At the DFT-HSE06 level, Sr₃Pr₄O₉ in P3̄m1 (remark: 4f levels left out) shows a calculated band gap of 5.11 eV.
According to DFT-r2SCAN, MgHfW3O12 in P213 has a density of 4.80 g/cm³, an energy above competing phases of 46 meV/atom and a cohesive energy of 6.54 eV/atom.
According to DFT-r2SCAN, NdSc4BiSb4 in I4/m has a volume of 27.4 Å³ per atom.
At the DFT-HSE06 level, TlVCl₃ in P6₃/mmc shows a calculated band gap of 3.48 eV.
According to vdW-DF3-opt2, AlSbO₃ in R3̄ has a volume of 14.2 Å³ per atom.
According to DFT-r2SCAN, InClF₂ in C222₁ has a volume of 17.2 Å³ per atom.
At the r2SCAN+rVV10 level, K₄Au₂Se in I4/mmm shows an energy of formation of -0.68 eV per atom.
At the the study of a defect in HSE06 (with r2SCAN's lattice and size correction) level, the Te vacancy (V_Te) in Cs₃Cu₃Mg₂CdTe₆ in F222 shows a defect's donor level by HSE06, below the conduction-band bottom of 1.97 eV, a defect's acceptor level by HSE06, above the valence-band top of 2.32 eV and a defect's deepest level by HSE06, from the nearer band edge of 0.54 eV.
At the r2SCAN+rVV10 level, Zn2Pt2W3MoS16 in Cmm2 shows a shear modulus of 9 GPa and a Young's modulus of 22 GPa.
According to r2SCAN+rVV10, Pt₃Rh₆Se₁₆ in P1̄ has a net moment of 0.00 μB per atom.
At the DFT-r2SCAN level, Li29Zn2O(CN2)15(NH2) in Cm shows a calculated band gap of 3.18 eV.
According to RPBE, La₄Bi₃Te in I4/mmm has an adsorption energy of N by RPBE of 0.07 eV.
At the DFT (LDA) level, Ca₂Os₃Zn in P6₃/mmc shows an energy of formation of 0.02 eV per atom.
At the r2SCAN+rVV10 level, Sr₃Sn₂Se₅ in C2/m shows a volume of 29.2 Å³ per atom.
At the DFT-r2SCAN level, LaAuO in P4/nmm shows a shear modulus of 15 GPa and a Young's modulus of 43 GPa.
At the DFT-r2SCAN level, the (10-11) surface of CsBO2 in R-3c shows a surface energy of 0.22 J/m².
According to DFT-r2SCAN, SnV₄O₁₂ in P1̄ has a density of 4.19 g/cm³, an energy above competing phases of 32 meV/atom and a cohesive energy of 5.61 eV/atom.
At the RPBE level, Ca₃GaO(100) surface in Pm3̄m shows an adsorption energy of whole N2 in RPBE of -0.18 eV.
At the DFT-r2SCAN level, TaNb₂N₃ in P6̄2m shows an energy of formation of -1.34 eV per atom.
According to DFT (LDA), ZrMo₂C₃ in P6₃/mmc has a net moment of 0.00 μB per atom.
At the HSE06 (on a learned potential's structures, which DFT didn't relax again where its forces were small, with any size correction from that potential's own relaxations, and in B3LYP's lattice) level, Lu2Ge2O7 in P41212 (ion: Cu, by: interstitial, directions: 1) shows a migration barrier for interstitial Cu along the easiest path, by HSE06 of 1.38 eV.
According to r2SCAN+rVV10, Cs2O in Fd-3m has a bulk modulus of 14 GPa.
At the r2SCAN, harmonic level, NbMo₃Co₄Si₄ in Cm shows a lowest optical phonon at Γ (negative if imaginary) by r2SCAN of 143 cm⁻¹, a highest phonon at Γ without the LO shift by r2SCAN of 513 cm⁻¹, a lowest phonon among the waves that double the cell (negative if imaginary) by r2SCAN of 87 cm⁻¹, a most imaginary phonon (negative, or 0 if there is none) by r2SCAN of 0 cm⁻¹, a top of the phonon spectrum by r2SCAN of 513 cm⁻¹ and a mean phonon frequency by r2SCAN of 261 cm⁻¹.
According to DFT-r2SCAN, Mg6Cu16Si7-type Zr₆Ni₁₆Ge₇ has a density of 8.56 g/cm³, an energy above competing phases of -28 meV/atom, a cohesive energy of 5.27 eV/atom and a states at Fermi level of 0.58 per eV per atom.
At the r2SCAN+D4 level, GaSCl in P3m1 shows a volume of 23.5 Å³ per atom.
According to DFT-r2SCAN, Zr3Ti2NiSb3 in P63/mcm has a calculated band gap of 0.00 eV.
At the r2SCAN+rVV10 level, Tm(HCO₂)₃ in R3m shows a volume of 9.0 Å³ per atom.
According to DFT-r2SCAN, Sc₁₂Co₆In in Im3̄ (elements: metals) (remark: another defect is cheaper) has an energy of the cheapest swap of two unlike atoms of 2.23 eV.
At the HSE06+D3 level, Sn₂P₂Se₆ in R3̄ shows an energy of formation of -0.25 eV per atom.
According to DFT-r2SCAN, the (170) surface of TaW2CoB3 in Cmcm has a surface energy of 3.70 J/m².
At the DFT-PBEsol level, Zr₁₂Co₁₅Al₃₂ in P4/mmm shows a density of 5.50 g/cm³, an energy above competing phases of -6 meV/atom and a states at Fermi level of 0.70 per eV per atom.
According to r2SCAN+rVV10, Ti2BCl2 in R-3m has a barrier to sliding of 1.04 meV/Å² and a barrier to sliding, at the harder gap if there are two of 1.04 meV/Å².